Computed values

Formula, System, Functional, Remark, Smallest bonded O–Zr distance [Å], Longest O–Zr bond length [Å], Bond length between surface O and adsorbate Hf [Å]
(001)-oriented monoclinic ZrO₂ after surface hydroxylation (7.5 × 10¹⁴ OH/cm² in bridging sites), "surface O atom (bonded to 2 Zr, and to Hf of the adsorbate; 0.7 Å below the adsorbate-free surface's top heavy atom) beside the adsorbed product of the step O-Hf(C5H5)(NMe2)2* + H2O → O-Hf(C5H5)(NMe2)(OH)* + HNMe2 (earlier: HfCp(NMe2)3 binds at O-H and loses NMe2 as HNMe2), at a coverage of 0.93/nm²", r2SCAN+rVV10, the product may have lower forms, 2.06, 2.19, 2.11